We ran r2SCAN with HSE06 band edges on an Al-on-Ge substitution in Ga2Na2GeO6 in C2/m (under the most favorable growth conditions for the defect) (remark: further charges may be stable) and found that its formation energy with Fermi level in mid gap is 0.64 eV.